Computed values

compound  space group  system  functional  remark  result
Pt₅Sn  #12  neutral B interstitial (Bᵢ), cell size N_atoms = 36  DFT-PBEsol  -  density of states within about 0.4 eV of the Fermi energy 0.706 states/eV per atom
Hf₂W₁₀Mo₉C₂₁  #157  closely spaced impurity pair  DFT-r2SCAN  -  a 5.086 Å; cell length c 19.85 Å; closest separation of the Hf atom pair 2.895 Å
Mg₄Pt₂GaSi (112̄0)  #187  film thickness 8.6 Å  DFT-PBEsol  -  E_surf 1.2 J/m^2
Zr₄N₃  #12  neutral H interstitial (Hᵢ), Zr-rich environment, 42 atoms per supercell  DFT-r2SCAN  -  E_f -0.6 eV
Sc₃Rh₂Ag  #123  neutral missing Ag atom (v_{Ag}), cell size N_atoms = 24  DFT-PBEsol  -  density of states within about 0.4 eV of the Fermi energy 0.690 states/eV per atom
LaZr₈ (001)  #139  film thickness 4.5 Å  TASK  -  vacuum work function 3.2 eV
ordered PtSe₁.₅Te₀.₅  #10  neutral missing Se atom (v_{Se}) (site 3 of 3), cell size N_atoms = 24  r²SCAN+rVV10  -  density of states within about 0.4 eV of the Fermi energy 0.305 states/eV per atom
MnPbTeO₆  #149  -  r²SCAN+rVV10  not the ground state; doubtful: it includes the strain energy of another functional's geometry  formation energy -1.6 eV per atom